Computed values

Q: What does rVV10 give for LiSr2AgO4 (space group P4/mmm) (+3% uniaxial strain along [001], other dimensions held)?
A: The elastic strain energy is 6.089 meV atom⁻¹ and the axial stress under uniaxial loading (tensile positive) is 4.469 GPa.

Q: What does PET-OMat-S (machine-learned potential) give for BaP3 (space group C2/m) (under biaxial strain of +3% in the (100) plane)?
A: The elastic strain energy is 9.706 meV atom⁻¹ and the mean in-plane stress σ∥ (positive = tensile) is 1.927 GPa.

Q: What does PET-MAD-S 1.6+D3(BJ) (machine-learned potential) give for CdHg3O4 (space group Pm) (-2% biaxial strain in the (010) plane)?
A: The elastic strain energy is 7.078 meV atom⁻¹ and the mean in-plane stress σ∥ (positive = tensile) is -3.843 GPa.

Q: What does PET-OMAD-S (machine-learned potential) give for YSc2InN4 (space group Cmmm) (under biaxial strain of +0.5% in the (001) plane)?
A: The elastic strain energy is 0.739 meV atom⁻¹ and the mean in-plane stress σ∥ (positive = tensile) is 1.896 GPa.

Task: estimate the SevenNet-0 (machine-learned potential) result for TaSi (space group Pnma) (under uniaxial strain of -0.5% in the [001] direction).
Answer: elastic strain energy 0.215 meV atom⁻¹ and axial stress under uniaxial loading (tensile positive) -0.894 GPa

Q: What does rigid-ion Morse (force field) give for Mg2ZnO3 (space group P-6m2) (ε_biax = +2% in the (0001) plane, all other strains zero)?
A: The elastic strain energy is 8.470 meV atom⁻¹ and the mean in-plane stress σ∥ (positive = tensile) is 5.723 GPa.

Q: What does MACE-MPA-0 (machine-learned potential) give for Ta2Si (ditantalum silicide) (space group P-3m1) (under biaxial strain of -1% in the (10-10) plane)?
A: The elastic strain energy is 2.038 meV atom⁻¹ and the mean in-plane stress σ∥ (positive = tensile) is -2.002 GPa.

Task: estimate the r2SCAN+D3(BJ) result for BiSAt (space group P21/m) (under uniaxial strain of +1.5% in the [100] direction).
Answer: elastic strain energy 0.225 meV atom⁻¹ and axial stress under uniaxial loading (tensile positive) 0.131 GPa

Q: What does rev-vdW-DF2 give for BaSrPb4Te6 (space group C2/m) (ε = -3.6% along [010], all other strain components zero)?
A: The elastic strain energy is 10.57 meV atom⁻¹ and the axial stress under uniaxial loading (tensile positive) is -2.596 GPa.

Task: estimate the GGA-PBEsol result for InGaAl4N3P3 (space group Cm) (+3% uniaxial strain along [100]).
Answer: elastic strain energy 6.701 meV atom⁻¹ and axial stress under uniaxial loading (tensile positive) 4.569 GPa

Task: estimate the MACE-MPA-0 (machine-learned potential) result for Cu2GeSSe2 (space group Cmc21) (under biaxial strain of -1.2% in the (010) plane).
Answer: elastic strain energy 1.884 meV atom⁻¹ and mean in-plane stress σ∥ (positive = tensile) -1.196 GPa

Task: estimate the PET-OMat-S (machine-learned potential) result for K3Na6As2P (space group Immm) (ε_biax = +3% in the (010) plane, all other strains zero).
Answer: elastic strain energy 6.020 meV atom⁻¹ and mean in-plane stress σ∥ (positive = tensile) 1.193 GPa

Task: estimate the MACE-MPA-0 (machine-learned potential) result for Ga3AlAs2Sb2 (space group R3m) (under uniaxial strain of -2% in the [1-100] direction).
Answer: elastic strain energy 2.291 meV atom⁻¹ and axial stress under uniaxial loading (tensile positive) -1.369 GPa

Task: estimate the rVV10 result for Sn3Ge2S10 (space group P-3m1) (ε_biax = -2.4% in the (0001) plane, all other strains zero).
Answer: elastic strain energy 13.31 meV atom⁻¹ and mean in-plane stress σ∥ (positive = tensile) -4.213 GPa

Task: estimate the PET-OMat-S (machine-learned potential) result for CsCaP (space group P4/nmm) (under biaxial strain of +1% in the (001) plane).
Answer: elastic strain energy 0.945 meV atom⁻¹ and mean in-plane stress σ∥ (positive = tensile) 0.409 GPa

Task: estimate the GGA-PBEsol result for 15R-SiC (space group R3m) (+0.8% uniaxial strain along [11-20]).
Answer: elastic strain energy 0.945 meV atom⁻¹ and axial stress under uniaxial loading (tensile positive) 3.642 GPa